Computed values

PBE+D4 gives zinc metasilicate (space group Cm) (+2% biaxial strain in the (001) plane) (remark: doubtful) a mh* (harmonic average over directions) of 1.456 mₑ.

PBE gives GeSiO4 (space group P63) (-1.5% biaxial strain in the (0001) plane) a mh* (harmonic average over directions) of 2.148 mₑ, a strain energy Es of 1.898 meV atom⁻¹ and a mean in-plane stress σ∥ (positive = tensile) of -1.116 GPa.

mBJ gives InAlSb2 (space group P-4m2) (+0.5% uniaxial strain along [100]) a mh* (harmonic average over directions) of 0.162 mₑ.

PBE gives InScF6 (space group P-3m1) (on the lattice of YScF6) (remark: doubtful) a mh* (harmonic average over directions) of 5.091 mₑ.

PBE predicts that bismuth titanate (space group C2/m) (at 8 GPa) has a mh* (harmonic average over directions) of 1.605 mₑ.

PBEsol predicts that a nanosheet of MgSn3O4 (remark: doubtful) has a mh* (harmonic average over directions) of 8.070 mₑ.

LDA predicts that Mg4HgO5 (space group Immm) (remark: doubtful) has a mh* (harmonic average over directions) of 2.122 mₑ.

PBEsol predicts that CdZn4S5 (space group R3m) (+3% shear strain between [0001] and [1-100]) has a mh* (harmonic average over directions) of 0.511 mₑ, a strain energy Es of 1.379 meV atom⁻¹ and a τ_shear of 0.727 GPa.

LDA predicts that YGe2NbO8 (space group I-4) (remark: doubtful) has a mh* (harmonic average over directions) of 1.546 mₑ.

GLLB-SC predicts that CdZrO2Br2 (space group P4mm) (on the lattice of PbZrO2Br2) (remark: doubtful) has a mh* (harmonic average over directions) of 1.863 mₑ.

revPBE predicts that KNaH2S2 (space group Pm) has a mh* (harmonic average over directions) of 1.103 mₑ.

r²SCAN gives Al2S2Te (space group I41md) a mh* (harmonic average over directions) of 1.757 mₑ.

r²SCAN gives YScIn2N4 (space group Pm) (+1.5% biaxial strain in the (001) plane) a mh* (harmonic average over directions) of 0.688 mₑ, a strain energy Es of 6.914 meV atom⁻¹ and a mean in-plane stress σ∥ (positive = tensile) of 5.885 GPa.

mBJ gives Sc3Al2GaN6 (space group Pmm2) a mh* (harmonic average over directions) of 0.508 mₑ.

r²SCAN gives GaAl4P5 (space group Imm2) (+1% uniaxial strain along [010], other dimensions held) a mh* (harmonic average over directions) of 0.335 mₑ.

PBE+D3(BJ) gives InGa7Te3Se5 (space group P3m1) (+3.38% shear strain between [11-20] and [0001]) (remark: doubtful: the gap is so narrow that the bands may be inverted) a mh* (harmonic average over directions) of 0.105 mₑ.

LDA predicts that Mg7ZnO8 (space group Cmmm) (-2.25% uniaxial strain along [100], other dimensions held) has a mh* (harmonic average over directions) of 1.764 mₑ, a strain energy Es of 5.705 meV atom⁻¹ and a uniaxial normal stress (compression negative) of -8.736 GPa.

rev-vdW-DF2 predicts that SI2 (space group P42/mnm) has a mh* (harmonic average over directions) of 0.674 mₑ.

PBE+D3 predicts that In8P7As (space group Cm) has a mh* (harmonic average over directions) of 0.139 mₑ.

PBE+D3(BJ) gives Mo2S3Te (space group Imm2) (+1.6% uniaxial strain along [100]) a mh* (harmonic average over directions) of 1.846 mₑ, a strain energy Es of 2.594 meV atom⁻¹ and a uniaxial normal stress (compression negative) of 2.792 GPa.

r²SCAN+rVV10 predicts that Sn2SbTaO6 (space group Pmm2) (remark: doubtful) has a mh* (harmonic average over directions) of 2.521 mₑ.

r²SCAN predicts that B3Ta3N8 (space group P-6) (remark: doubtful) has a mh* (harmonic average over directions) of 1.345 mₑ.

LDA gives Ga3PAs2 (space group I-4m2) a mh* (harmonic average over directions) of 0.115 mₑ, an arithmetic mean of the Voigt and Reuss shear moduli of 49.18 GPa, a VRH Young's modulus of 122.1 GPa, an elastic stiffness coefficient c11 of 153.1 GPa and an elastic stiffness coefficient c12 of 27.53 GPa.

r²SCAN gives ScCu2AlO4 (space group P-3m1) (remark: doubtful) a mh* (harmonic average over directions) of 1.378 mₑ.

PBE predicts that ScSb3Se3Te3 (space group Cm) (at 3 GPa) (remark: doubtful: the gap is so narrow that the bands may be inverted) has a mh* (harmonic average over directions) of 0.170 mₑ.

PBE predicts that SnWO5 (space group Pc) (remark: doubtful) has a mh* (harmonic average over directions) of 2.463 mₑ.

PBEsol predicts that GaAl2As3 (space group I-4m2) (+2% uniaxial strain along [001]) has a mh* (harmonic average over directions) of 0.173 mₑ, a strain energy Es of 2.098 meV atom⁻¹ and a uniaxial normal stress (compression negative) of 1.534 GPa.

PBE gives ScCdInO4 (space group R3m) (-3% biaxial strain in the (11-20) plane, other dimensions held) (remark: doubtful) a mh* (harmonic average over directions) of 1.614 mₑ.

PBE+D3 gives SnSi5C6 (space group P3m1) a mh* (harmonic average over directions) of 0.622 mₑ.

PBEsol predicts that Zr2SnSiO8 (space group I-4m2) (+1% biaxial strain in the (001) plane) has a mh* (harmonic average over directions) of 3.211 mₑ.

AM05 gives LaTeCl (space group P4/nmm) a mh* (harmonic average over directions) of 0.438 mₑ.

r²SCAN predicts that Sc2InAlN4 (space group P2/m) (remark: doubtful) has a mh* (harmonic average over directions) of 0.470 mₑ.